{"formula": "yttrium niobate", "sg": "P2₁/c", "case": "+2.4% strain applied along the [001] axis", "expt.": "unstrained YNbO4 (C2/c): density 5.52 g/cm³", "xc": "PBE", "lattice constant a [Å]": 5.916, "lattice constant b [Å]": 4.926, "lattice constant c [Å]": 5.966, "density [g/cm³]": 5.060, "mean distance to the nearest neighbour [Å]": 2.023, "shortest distance from Nb to its first shell of neighbours [Å]": 1.946}
{"formula": "Sr₂TiPbO₆", "sg": "Fm3̄m", "xc": "r2SCAN", "lattice constant a [Å]": 8.140, "density [g/cm³]": 6.482, "mean distance to the nearest neighbour [Å]": 2.150}
{"formula": "Co2Al5", "sg": "C2/m", "case": "+0.8% biaxial strain in the (100) plane", "expt.": "unstrained Co2Al5 (P63/mmc): density 4.329 g/cm³ (X-ray)", "xc": "LDA", "lattice constant a [Å]": 11.58, "lattice constant b [Å]": 2.691, "lattice constant c [Å]": 6.275, "density [g/cm³]": 4.504, "mean distance to the nearest neighbour [Å]": 2.462, "shortest distance from Co to its first shell of neighbours [Å]": 2.454}
{"formula": "InLiSe", "sg": "P4/mmm", "xc": "PBEsol", "lattice constant a [Å]": 3.681, "lattice constant c [Å]": 5.420, "density [g/cm³]": 4.540, "mean distance to the nearest neighbour [Å]": 2.638}
{"formula": "ScGaN2", "sg": "Cm", "case": "-2.25% biaxial strain in the (001) plane", "xc": "LDA", "lattice constant a [Å]": 11.07, "lattice constant b [Å]": 3.278, "lattice constant c [Å]": 7.789, "density [g/cm³]": 5.054, "mean distance to the nearest neighbour [Å]": 1.953, "shortest distance from Sc to its first shell of neighbours [Å]": 2.011}
{"formula": "ordered Hf₀.₁₂₅Ti₀.₈₇₅Si₀.₈₇₅Ge₀.₁₂₅", "sg": "Pm", "case": "+1.5% equibiaxial strain in (001)", "xc": "r2SCAN", "lattice constant a [Å]": 6.688, "lattice constant b [Å]": 3.717, "lattice constant c [Å]": 10.00, "density [g/cm³]": 5.227, "mean distance to the nearest neighbour [Å]": 2.511, "shortest distance from Ge to its first shell of neighbours [Å]": 2.488}
{"formula": "LaBiFe₂O₆", "sg": "R32", "case": "collinear AFM, moments changing sign from one (0001) plane to the next", "xc": "PBEsol", "lattice constant a [Å]": 5.551, "lattice constant c [Å]": 13.21, "density [g/cm³]": 7.849, "mean distance to the nearest neighbour [Å]": 2.060}
{"formula": "Li2Ag2VO4", "sg": "Amm2", "xc": "PBE+U", "lattice constant a [Å]": 5.850, "lattice constant b [Å]": 9.263, "lattice constant c [Å]": 9.743}
{"formula": "Rb₂Mn₈O₁₇", "sg": "C2/m", "xc": "PBE+U", "lattice constant a [Å]": 15.88, "lattice constant b [Å]": 3.892, "lattice constant c [Å]": 11.67, "β of the conventional cell [°]": 97.50}
{"formula": "NaLiCu2Se2", "sg": "P4mm", "xc": "PBEsol", "lattice constant a [Å]": 3.914, "lattice constant c [Å]": 6.780, "density [g/cm³]": 5.037, "mean distance to the nearest neighbour [Å]": 2.605, "shortest distance from Li to its first shell of neighbours [Å]": 2.798}
{"formula": "YScSi₂O₇", "sg": "C2", "case": "+3% equibiaxial strain in (010)", "xc": "PBEsol", "lattice constant a [Å]": 6.881, "lattice constant b [Å]": 8.398, "lattice constant c [Å]": 4.822, "density [g/cm³]": 3.676, "mean distance to the nearest neighbour [Å]": 1.736, "shortest distance from Y to its first shell of neighbours [Å]": 2.221}
{"formula": "Hf₂ZrCN₂", "sg": "I4/mmm", "case": "-0.8% equibiaxial strain in (001)", "xc": "PBE", "lattice constant a [Å]": 3.219, "lattice constant c [Å]": 13.91, "density [g/cm³]": 11.25, "mean distance to the nearest neighbour [Å]": 2.274, "shortest distance from C to its first shell of neighbours [Å]": 2.270, "longest distance from C to its first shell of neighbours [Å]": 2.276}